RaBiO2I (Cmcm, no. 63)
functional: HSE06 hybrid DFT
calculated Eg^dir: 4.05 eV